Simulation summary

compound	symmetry	theory	Re ε<sub>r</sub> at 633 nm wavelength	imaginary part of the dielectric constant at a wavelength of 633 nm
HfZr<sub>2</sub>NiRh<sub>2</sub>In<sub>3</sub>	No. 38	r²SCAN	7.1	23
Sc<sub>2</sub>Ni<sub>3</sub>Rh<sub>3</sub>	No. 47	r²SCAN	3.5	22
Sc<sub>3</sub>Mn<sub>3</sub>Al<sub>7</sub>Si<sub>5</sub>	No. 194	r²SCAN	6.6	24
RhPtZnAl	No. 216	r²SCAN	-1.9	15